First-principles data

Task: estimate the PBE0 result for germanium carbide (GeC) [P6$_3$/mmc] (under 1 GPa pressure).
Answer: theoretical smallest direct gap 1.696 eV